{"formula": "PdS", "sg": "P63/mmc", "case": "+2% (0001) biaxial strain", "xc": "PBEsol", "lowest zone-centre optic mode frequency (negative when imaginary) [cm^-1]": 72.14}
{"formula": "MgPb2STeSe", "sg": "Cm", "xc": "PBEsol", "lowest zone-centre optic mode frequency (negative when imaginary) [cm^-1]": 31.55}
{"formula": "Ca2TeF2", "sg": "P-3m1", "xc": "LDA", "lowest zone-centre optic mode frequency (negative when imaginary) [cm^-1]": 132.2}
{"formula": "Nb5Ga2C3", "sg": "R-3m", "xc": "PET-OMat-S (machine-learned potential)", "lowest zone-centre optic mode frequency (negative when imaginary) [cm^-1]": 68.27}
{"formula": "Li2AgAsTe4", "sg": "I-42m", "xc": "PET-MAD-S 1.6 (machine-learned potential)", "lowest zone-centre optic mode frequency (negative when imaginary) [cm^-1]": 27.90}
{"formula": "Sc2BC2", "sg": "I4/mmm", "case": "+0.75% (001) biaxial strain", "xc": "MACE-MPA-0 (machine-learned potential)", "lowest zone-centre optic mode frequency (negative when imaginary) [cm^-1]": 199.3}
{"formula": "Ni5Ru", "sg": "Cmmm", "xc": "PET-OMat-S (machine-learned potential)", "lowest zone-centre optic mode frequency (negative when imaginary) [cm^-1]": 164.8}
{"formula": "BiNaKRb", "sg": "P63mc", "xc": "LDA", "lowest zone-centre optic mode frequency (negative when imaginary) [cm^-1]": 30.02}
{"formula": "FeLi2GeSe4", "sg": "Pmn21", "xc": "PET-OMat-S (machine-learned potential)", "lowest zone-centre optic mode frequency (negative when imaginary) [cm^-1]": 50.34}
{"formula": "VNa2CsO4", "sg": "I-42m", "xc": "PET-MAD-S 1.6 (machine-learned potential)", "lowest zone-centre optic mode frequency (negative when imaginary) [cm^-1]": 87.94}
{"formula": "Cd3SiO", "sg": "Imma", "xc": "MACE-MPA-0 (machine-learned potential)", "lowest zone-centre optic mode frequency (negative when imaginary) [cm^-1]": -45.83}
{"formula": "Fe3CrNb2", "sg": "P63/mmc", "xc": "PBEsol", "lowest zone-centre optic mode frequency (negative when imaginary) [cm^-1]": 99.28}
{"formula": "As2OS2", "sg": "P4/nmm", "xc": "rVV10", "lowest zone-centre optic mode frequency (negative when imaginary) [cm^-1]": -243.5}
{"formula": "AgIn3N2Se2", "sg": "P-4m2", "xc": "MACE-MPA-0 (machine-learned potential)", "lowest zone-centre optic mode frequency (negative when imaginary) [cm^-1]": 25.60}
{"formula": "Ru4Ta", "sg": "I4/m", "xc": "MACE-MPA-0 (machine-learned potential)", "lowest zone-centre optic mode frequency (negative when imaginary) [cm^-1]": 95.96}
{"formula": "Ca6SO2I6", "sg": "P-31m", "xc": "SevenNet-l3i5+D3(BJ) (machine-learned potential)", "lowest zone-centre optic mode frequency (negative when imaginary) [cm^-1]": 26.09}